According to SevenNet-l3i5 (machine-learned potential), MoW3Co8 (space group #115) (remark: without LO-TO splitting) has a highest-frequency Γ mode without LO–TO splitting of 388 cm-1.
According to r2SCAN0, CdZrF6 (space group R-3) has a calculated band-gap energy of 9.42 eV.
According to rev-vdW-DF2, Nb2W2S7Se (space group P3m1) has a V/N of 18.9 Å3/atom.
At the rVV10 level, C8H18N2Se4 (space group #12) shows a V/N of 11.7 Å3/atom.